Calculated properties

According to DD-PBE0 on HSE06 geometries, the calcium–tungsten complex (CaHf–WHf) in monoclinic HfO2 (charge -2, spin 1, about C1 symmetry, nucleus: W with 7 O at 1.97 to 2.21 Å, part of the defect and with the most spin) (remark: transition-metal guests' couplings missed their lab check; the orbital term is left out, and may be large; the isotropic part lacks core polarization) has an axial ¹⁸³W hyperfine coupling b (A∥ = a + 2b) of 10.4 MHz.